Computed values

DFT (r2SCAN) run on intermetallic HfFePtAl (space group F-43m, No. 216), Hf_Al^0, relative to the pure elements, supercell of 32 atoms finished: formation energy = 0.62 eV
DFT (r2SCAN) run on Ag7Cu2 (space group C2/m), neutral Cu-on-Ag antisite (site 2 of 4), 27-atom cell, Cu-rich finished: formation energy = 0.31 eV
GAM run on intermetallic Ca2PtAu (space group Amm2, No. 38), Ca_Au^0, relative to the pure elements, supercell of 24 atoms (remark: doubtful: it includes the strain energy of another functional's geometry) finished: formation energy = 2.52 eV
PET-MAD-S 1.6 (machine-learned potential) run on lanthanum copper phosphide La2Cu6P3 (space group P31m, No. 157), La_i^0, relative to the pure elements, supercell of 33 atoms finished: formation energy = 3.85 eV
DFT-PBEsol run on intermetallic Sc4IrNi2Zn (space group R-3m, No. 166), V_Zn^0, relative to the pure elements, supercell of 32 atoms finished: formation energy = 0.97 eV
hybrid DFT (HSE06) run on SnGe7Se7Te (space group Pm, No. 6), Ge_Se^0 (site 2 of 7), relative to the pure elements, supercell of 32 atoms (remark: doubtful: it includes the strain energy of another functional's geometry) finished: formation energy = 2.22 eV
hybrid DFT (HSE06) run on Cd7ZnS2Se6 (space group Pm, No. 6), V_S^0 (next to 4 Cd), relative to the pure elements, supercell of 32 atoms finished: formation energy = 2.95 eV
DFT (r2SCAN) run on KIO3 (potassium iodate) (space group R3, No. 146), V_K^0 (12-fold site), relative to the pure elements, supercell of 40 atoms finished: formation energy = 5.09 eV
r2SCAN+D3(BJ) run on Ti2Sn (space group I4/mmm), neutral O interstitial, 27-atom cell, Sn-rich finished: formation energy = -4.78 eV
DFT-PBEsol run on chromium ruthenium silicide CrRu5Si4 (space group P4/mmm, No. 123), V_Ru^0 (site 2 of 3), relative to the pure elements, supercell of 40 atoms (remark: not the ground state) finished: formation energy = 2.22 eV
AM05 run on Y4Sb3Bi (space group Pm-3m), neutral Sb-on-Bi antisite, 32-atom cell, from the pure elements (remark: doubtful: it includes the strain energy of another functional's geometry) finished: formation energy = -0.50 eV
SevenNet-l3i5 (machine-learned potential) run on MgB2C2 (space group Pnnm), neutral C interstitial, 60-atom cell, from the pure elements finished: formation energy = 2.79 eV
MACE-MPA-0 (machine-learned potential) run on KLi6IrO6 (space group R-3m), neutral Ir-on-Li antisite, 28-atom cell, from the pure elements finished: formation energy = 4.97 eV
vdW-DF2 run on In6NP3As2 (space group Cm), neutral In vacancy (site 1 of 6), 36-atom cell, from the pure elements (remark: doubtful: it includes the strain energy of another functional's geometry) finished: formation energy = 0.58 eV
r2SCAN+D3(BJ)-ATM+SOC run on Zn4S3Te (space group Amm2), neutral Te-on-S antisite (site 2 of 2), 32-atom cell, from the pure elements finished: formation energy = 1.06 eV
DFT (LDA) run on intermetallic NbCo2Cu (space group Fm-3m, No. 225), Co_Nb^0, relative to the pure elements, supercell of 32 atoms (remark: doubtful: it includes the strain energy of another functional's geometry) finished: formation energy = 2.19 eV
AM05 run on thorium iron germanide ThFe2Ge2 (space group I4/mmm, No. 139), V_Th^0, relative to the pure elements, supercell of 25 atoms (remark: doubtful: it includes the strain energy of another functional's geometry) finished: formation energy = 5.13 eV
DFT (r2SCAN) run on intermetallic ZrPtIn5 (space group P4/mmm, No. 123), In_i^0, relative to the pure elements, supercell of 28 atoms finished: formation energy = 2.42 eV
optB88-vdW run on intermetallic Sr2Zn6Sn3 (space group P31m, No. 157), Sr_Sn^0, relative to the pure elements, supercell of 33 atoms (remark: doubtful: it includes the strain energy of another functional's geometry) finished: formation energy = 1.11 eV
DFT (r2SCAN) run on rubidium lithium zirconium telluride Rb2Li2ZrTe4 (space group C2, No. 5), Zr_Li^0 (site 2 of 2), relative to the pure elements, supercell of 36 atoms finished: formation energy = 1.42 eV
DFT (r2SCAN) run on In5GaAs4Sb2 (space group Pmm2, No. 25), V_In^0 (site 4 of 5), relative to the pure elements, supercell of 24 atoms finished: formation energy = 2.78 eV
hybrid DFT (HSE06) run on Ti2TaGe2 (space group P4/mbm), neutral Ti vacancy, 30-atom cell, from the pure elements (remark: doubtful: it includes the strain energy of another functional's geometry) finished: formation energy = 3.48 eV
DFT-PBEsol run on Ca2ZrPd9 (space group P4/mmm), neutral Ca vacancy, 24-atom cell, from the pure elements finished: formation energy = 3.96 eV
hybrid DFT (HSE06) run on intermetallic PtAu3 (space group Pmm2, No. 25), V_Au^0 (site 1 of 3), platinum-rich, 32 atoms/cell (remark: doubtful: it includes the strain energy of another functional's geometry) finished: formation energy = 0.55 eV
r2SCAN+D4 run on InGaNAs (space group Cm, No. 8), O_i^0, relative to the pure elements, supercell of 32 atoms finished: formation energy = -1.70 eV
DFT-PBEsol run on Ti2BN (space group Cmcm, No. 63), B_N^0, relative to the pure elements, supercell of 32 atoms finished: formation energy = 2.89 eV
hybrid DFT (HSE06) run on tin silicide Sn3Si5 (space group Pmm2, No. 25), Si_Sn^0 (site 1 of 3), silicon-rich, 32 atoms/cell (remark: doubtful: it includes the strain energy of another functional's geometry) finished: formation energy = 0.30 eV
AM05 run on lanthanum gold sulfide LaAuS2 (space group Pc, No. 7), S_i^0, relative to the pure elements, supercell of 32 atoms (remark: doubtful: it includes the strain energy of another functional's geometry) finished: formation energy = -0.12 eV
r2SCAN+D3(BJ) run on tungsten titanium molybdenum sulfide W2TiMoS8 (space group Pmm2, No. 25), V_S^0 (next to 2 Ti and 1 W), relative to the pure elements, supercell of 24 atoms finished: formation energy = 2.31 eV
r2SCAN+SOC run on Ga4NP2Sb (space group P3m1), neutral Sb-on-N antisite, 32-atom cell, from the pure elements (remark: doubtful: it includes the strain energy of another functional's geometry) finished: formation energy = -0.99 eV
vdW-DF3-opt1 run on Hf4Ti2Al3C3 (space group C2/c), neutral Al vacancy (site 2 of 2), 24-atom cell, from the pure elements (remark: doubtful: it includes the strain energy of another functional's geometry) finished: formation energy = 2.85 eV
DFT (r2SCAN) run on BaSrGa4O8 (space group Imm2), neutral Ga vacancy, 28-atom cell, from the pure elements finished: formation energy = 9.86 eV